PdCu5Zn6 [C2/m], Li substituting for Zn (Li_Zn) (next to 6 Cu, 2 Pd and 4 Zn), substitution level 1/18 | DFT (LDA) (remark: doubtful: it includes the strain energy of another functional's geometry) | ΔE_sub: -0.01 eV
MgHfPt2Bi2 [Fdd2], Zr substituting for Hf (Zr_Hf), substitution level 1/4 | DFT-r2SCAN | ΔE_sub: -0.30 eV
BaSrTiSe4 [P21/m], Nb substituting for Ti (Nb_Ti), substitution level 1/4 | DFT-PBEsol | ΔE_sub: 1.97 eV
Ga5P3Se3 [Pm], Te substituting for Se (Te_Se) (2-fold site), substitution level 1/9 | vdW-DF3-opt1 (remark: doubtful: it includes the strain energy of another functional's geometry) | ΔE_sub: 0.66 eV
tetragonal yttrium disilicide, Sc substituting for Y (Sc_Y), substitution level 1/10 | SevenNet-0 (machine-learned potential) | ΔE_sub: 0.47 eV
ZrSSe [P63mc], Cl substituting for S (Cl_S), substitution level 1/8 | PET-OMat-S+D3(BJ) (machine-learned potential) | ΔE_sub: -0.52 eV
WP2 [C2/m], Ir substituting for W, 1 in 12 | rev-vdW-DF2 (remark: doubtful: it includes the strain energy of another functional's geometry) | ΔE_sub: 0.83 eV
Ti3VC2P2 [P3m1], W substituting for vanadium (W_V), substitution level 1/4 | DFT-HSE06 | ΔE_sub: 0.66 eV